Simulation summary

PBEsol on HSE06 geometries run on C (Fd-3m), Ni on C's site, charge -1, spin 3/2, about Td symmetry, nucleus: Ni with 4 C at 1.77 Å, part of the defect and with the most spin (remark: not checked against measurements) finished: nuclear quadrupole coupling constant e²qQ/h of ⁶¹Ni = 0.00 MHz
HSE06 (relaxed in HSE06) run on amorphous indium gallium zinc oxide (In:Ga:Zn = 2:1:1 in atomic ratio) with interstitial chlorine, at a site where it rests at charge -1 as a chloride ion, with Cl bonded to Ga at 2.49 Å, In at 2.68 Å, In at 2.74 Å, In at 2.93 Å, Fermi level at the conduction band minimum, against ½Cl2 (remark: a learned potential made the glass; not checked against measurements; one site in one model; includes a lasting rearrangement of the glass) finished: defect formation energy E^f[X^q] for q = -1 = -0.31 eV